Computed values

Crystal	Space group	Functional	Result
In2SbSe2	C2/m	r²SCAN+rVV10	calculated band gap 0.82 eV
Ta5Ru6Sn	P2/m	DFT-r2SCAN	net magnetic moment 0.00 μB/atom
TlCuMgCdS4	I-4	r²SCAN+rVV10	net magnetic moment 0.00 μB/atom
CsAt	Pm-3m	r²SCAN+rVV10	formation energy -1.61 eV/atom
AgBi2O6	P4_2/mnm	DFT-PBEsol	density 8.37 g/cm³; energy above competing phases 119 meV/atom; states at Fermi level 0.54 per eV per atom
Y2Co3GaO8	P-1	DFT-r2SCAN	volume 12.2 Å³/atom
CaAs2O6	C2/c	DFT-r2SCAN	volume 15.1 Å³/atom
CuPt2Ru2IrO12	Cmmm	DFT-r2SCAN	shear modulus 92 GPa; Young's modulus 245 GPa